{"compound": "Al3P2As", "space_group": "Imm2", "system": "(100) surface, 7.8 Å film", "method": "DFT (LDA)", "⟨dNN⟩ [Å]": 2.341, "geometric slab thickness excluding atomic radii [Å]": 6.436, "shortest interatomic distance [Å]": 2.314}
{"compound": "(11-20) ordered HgSe0.5Te0.5 surface", "space_group": "#160", "system": "d_slab = 9.0 Å", "method": "PBE+D3", "electron affinity (EA) [eV]": 4.1}